| compound | symmetry | method | minimum optical phonon frequency ω_min at the Γ point (imaginary modes negative) [cm-1] |
|---|---|---|---|
| LaYTl2Te3S | Pm | GGA-PBEsol | 28.02 |
| NiCo2Ga3 intermetallic | P4/mmm | HSE | 109.3 |